First-principles data

La4P5Y in I4/m by r2SCAN+rVV10 => mean La Bader volume 22.0 Å^3, mean Y Bader volume 16.2 Å^3, mean P Bader volume 32.6 Å^3
Ni5Rh2W in C2/m by r²SCAN => mean W Bader volume 13.1 Å^3, mean Ni Bader volume 10.8 Å^3, mean Rh Bader volume 14.6 Å^3
K3PaNp2O9 in C2 by r2SCAN+U => mean K Bader volume 18.5 Å^3, mean Pa Bader volume 15.7 Å^3, mean Np Bader volume 15.2 Å^3, mean O Bader volume 15.5 Å^3
Bi2CdZrO6 in R3 by r²SCAN => mean Bi Bader volume 19.2 Å^3, mean Cd Bader volume 14.9 Å^3, mean Zr Bader volume 10.6 Å^3, mean O Bader volume 14.1 Å^3
Mn3NSi in Cmcm by r²SCAN => mean Mn Bader volume 10.5 Å^3, mean Si Bader volume 16.0 Å^3, mean N Bader volume 9.4 Å^3
Ir2MgSi2 in P4/nmm by r²SCAN => mean Mg Bader volume 6.2 Å^3, mean Ir Bader volume 26.1 Å^3, mean Si Bader volume 10.1 Å^3
Ni4Pd5 in Immm by r²SCAN => mean Ni Bader volume 11.0 Å^3, mean Pd Bader volume 15.1 Å^3
AcCuHSb in P3m1 by r²SCAN => mean Ac Bader volume 25.2 Å^3, mean Cu Bader volume 15.8 Å^3, mean Sb Bader volume 33.6 Å^3, mean H Bader volume 7.7 Å^3